1. BrCl5Cs2Ge (I4mm, no. 107): HISS bulk modulus 10 GPa
2. AgHS (Aem2): r2SCAN meta-GGA (remark: doubtful: it includes the strain energy of another functional's geometry) enthalpy of formation -0.15 eV per atom
3. Ag2CdI4 (I-42m): DFT (PBEsol) theoretical band gap 1.65 eV
4. AsMgPSn (R3m, no. 160), in the CdSnPAs lattice: HSE06 hybrid DFT theoretical smallest valence-to-conduction band gap at the same k-point 0.319 eV
5. HgS2SeZn2 (Cm, no. 8): vdW-DF3-opt1 V/N 22.3 Å³ per atom
6. TaNbMo2 (P4/mmm): PBEsol+DMFT long-time d-shell moment in the paramagnet (maximum over sites) 0.055 μB, highest instantaneous on-site magnetic moment of the d electrons 1.742 μB, mass enhancement factor 1.078
7. AgAl2Ti (P-6m2, no. 187): LAK V/N 16.9 Å³ per atom
8. MgPtSn (F-43m, no. 216): DFT (PBEsol) bulk modulus 101 GPa